Calculated properties

| Crystal | Space group | System | Functional | Remark | Aluminum-27 A-tensor principal value closest to zero [MHz] | Aluminum-27 A-tensor principal value ranked second by magnitude [MHz] | Largest-magnitude principal value of the ²⁷Al hyperfine tensor [MHz] |
|---|---|---|---|---|---|---|---|
| α-aluminum(III) oxide | R$\bar{3}$c | $\mathrm{Co_{Al}}$, charge +1, spin 1/2, about C3 symmetry, nucleus: Al with 6 O at 1.84 to 2.04 Å, 3.57 Å from the atom with the most spin, mean of 3 alike | HSE06 | the isotropic part lacks core polarization | 0.99 | 1.09 | 2.81 |
| aluminium nitride (AlN) | - | $\mathrm{Mg_{Al}}$-$\mathrm{Zn_{Al}}$ complex, charge -1, spin 1/2, about Cs symmetry, nucleus: Al with 4 N at 1.85 to 1.91 Å, 2.97 Å from the atom with the most spin | HSE06 | the isotropic part lacks core polarization | 2.79 | 2.86 | 3.90 |